1. SrPbSe2 in I41/amd: r²SCAN+rVV10 total magnetic moment per atom 0.00 μB/atom
2. Ba3Sc2F12 in P4/mbm: r²SCAN total magnetic moment per atom 0.00 μB/atom
3. AcZrNbO6 in P-31c: PBE0 total magnetic moment per atom 0.00 μB/atom
4. Ba2SrC6F5 in P-6m2: r²SCAN total magnetic moment per atom 0.00 μB/atom
5. Cu2GaAlO4 in R-3m: r²SCAN total magnetic moment per atom 0.00 μB/atom
6. Mo8O15N in P1: PBEsol total magnetic moment per atom 0.00 μB/atom
7. Zn2CoMn9N12 in P3m1: r²SCAN total magnetic moment per atom 0.32 μB/atom
8. Be2InGa3Sn2As8 in P-4: r²SCAN total magnetic moment per atom 0.00 μB/atom